Calculated properties

Calculations on a (V_O + 2F) defect near the interface of orthorhombic Hf0.5Zr0.5O2(100) on an amorphous SiO2 layer (in the amorphous SiO2, 1.9 Å away from interface 1) with HSE06 (remark: one site in one model; the defect moves or rebonds away from this site; a nearby site is lower; a lower state of another sort isn't counted; not checked against measurements) yield a binding energy (positive if bound) relative to 2 free F atoms (Fermi level at the VBM of orthorhombic Hf0.5Zr0.5O2) of 4.09 eV.
Calculations on an O vacancy with added 2 F near the interface of amorphous HfO2 on amorphous SiO2 (0.8 Å into the amorphous SiO2 from interface 1) with r²SCAN (remark: one site in one model; a nearby site is lower; a lower state of another sort isn't counted; not checked against measurements) yield a total binding energy with respect to 2 isolated F atoms (positive = stable), Fermi level at the a-HfO2 valence band edge of 7.11 eV.
With r²SCAN+rVV10, we obtain for a near-interface S vacancy complexed with 2 F atoms at a-Al2O3/monolayer MoS2 (defect depth 1.5 Å from interface 1, host monolayer MoS2) (remark: one site in one model; a broken-symmetry spin state; includes a wider rearrangement of the stack; its depth differs with its charge; not checked against measurements) a passivation energy gain relative to 2 free F atoms (positive = bound), for charge -1 both with and without the added atoms of 8.44 eV and a binding energy (positive if bound) relative to 2 free F atoms (Fermi level at the CBM of monolayer MoS2) of 8.44 eV.